Calculated properties

When the reaction Al-O + HCl → Al-Cl + H-O of one molecule with one Al-O bond in vitreous Al2SiO5 (in the product formed at one 1.92 Å bond chosen for its low-lying saddle point, between the attacked Al (bonded to 5 O) and the leaving O (bonded to 3 Al, at 124° and 127° to the bond)) is calculated with r2SCAN+rVV10 (remark: a learned potential made the glass), the Bader charge of the attacked Al is 2.49 e, the Bader charge of the leaving O is -1.52 e, the Bader charge of the molecule's Cl is -0.77 e and the Bader charge of the transferred H is 0.63 e.
When the reaction Al-O + H2 → Al-H + H-O of one molecule with one Al-O bond in vitreous Al3O3N (single 1.9 Å bond chosen for a low TS, attacked Al in AlO_5 coordination, leaving O in OAl_3 coordination with angles of 122° and 145° to the bond, before the molecule comes) is calculated with r2SCAN+rVV10 (remark: a learned potential made the glass), the Bader charge of the attacked Al is 2.51 e and the Bader charge of the leaving O is -1.67 e.
We ran r2SCAN+rVV10 on the reaction Al-N + H2S → Al-SH + H-N of one molecule with one Al-N bond in amorphous AlN (at one 1.87 Å bond picked as typical, with the attacked Al bonded to 4 N, and the leaving N to 3 Al at angles of 110° and 114° to the bond, in the product) (remark: a learned potential made the glass; other bonds change too; the molecule falls apart with no barrier; the attacked bond doesn't fully break) and found that its Bader charge of the attacked Al is 2.42 e, its Bader charge of the leaving N is -2.02 e, its Bader charge of the molecule's S is -0.85 e and its Bader charge of the transferred H is 0.39 e.
We ran r2SCAN+rVV10 on the reaction Al-O + H2 → Al-H + H-O of one molecule with one Al-O bond in amorphous Zr2Al2O7 (at one 1.83 Å bond picked as typical, with the attacked Al bonded to 5 O, and the leaving O to 2 Al and 1 Zr at angles of 105° and 152° to the bond, with the molecule beside it, before it reacts) (remark: a learned potential made the glass) and found that its Bader charge of the attacked Al is 2.51 e, its Bader charge of the leaving O is -1.54 e, its Bader charge of the molecule's attacking H is -0.02 e and its Bader charge of the transferred H is -0.02 e.